Simulation summary

formula & case & functional & length of the new Nb-O bond in the product [Å] \\
\hline
α-cristobalite SiO2(101) with 4.9 single silanols per nm² & reaction O-H* + Nb(NtBu)(NEt2)3 → O-Nb(NtBu)(NEt2)2* + HNEt2 (first ligand exchange), 1.63 nm² cell & r²SCAN+rVV10 & 1.98 \\